Simulation summary

Crystal & Space group & Functional & Density of states at the Fermi level [per eV per atom] \\
\hline
V2W5 & C2/m & r2SCAN meta-GGA & 0.42 \\
L12 Rh3Ti & - & r2SCAN meta-GGA & 0.83 \\
AuNiBa2As2 & P-6m2, #187 & r²SCAN+rVV10 & 0.40 \\
NiSc3B7 & Cmcm, #63 & r2SCAN meta-GGA & 0.30 \\